Computed values

Q: What does PET-OMat-S (machine-learned potential) give for Nb_Co in C15 TiCo₂ (1 in 16)?
A: The substitution energy is 0.86 eV.

Q: What does SOGGA give for a (100)-oriented surface of Fr₂TaOCl₅ [I4mm, No. 107] (7.1 Å film)?
A: The ionization energy is 6.54 eV.

Q: What does PET-OMat-S (machine-learned potential) give for a neutral Te interstitial in CsLuTe2 [R-3m] (28-atom cell, from the pure elements)?
A: The defect formation energy is 1.45 eV.

Q: What does HSE06 hybrid DFT give for Mg2AgInSe4 [Cm]?
A: The shortest distance between two atoms is 2.529 Å.

Task: estimate the r2SCAN meta-GGA result for a (10-10)-oriented surface of InBiSe₂ [R-3m, No. 166] (8.5 Å film).
Answer: electron affinity 3.91 eV

Task: estimate the PET-MAD-S 1.6 (machine-learned potential) result for the (100) surface of FrLiHgSe2 [I-4m2] (8.8 Å film).
Answer: surface energy 0.35 J/m2

Q: What does r2SCAN+D4 give for Ag₂BC₁₁F₁₀ [Cm, No. 8] (far pair)?
A: The net spin moment of the cell is 0.000 μB, the largest spin moment on one atom is 0.131 μB and the interaction energy of the pair (negative for attraction) is -0.004 eV.

Task: estimate the N12 result for Ti2TaC2N [P-3m1].
Answer: density of states within about 0.2 eV of the Fermi level 0.363 states/eV per atom